First-principles data

* Ti2Fe3Pt3 (Pmmm): PBEsol+DMFT highest long-lived on-site d-electron moment in the paramagnetic (PM) phase 1.805 μ_B, max. instantaneous d moment 2.340 μ_B, QP mass enhancement 2.961
* Te2Se, sheet, two layers, parallel, Te over Te: HSE12s (remark: doubtful: a label or description may not fit the structure that was computed) calculated minimum direct energy gap 0.995 eV
* Zn4TeSSe2 (I-4), superlattice period 1 + 1: MS0 calculated energy band gap 1.7 eV
* Co2ZnSi (P4/mmm): PBEsol+SOC average DOS within approximately ±0.4 eV of the Fermi level 0.517 states/eV per atom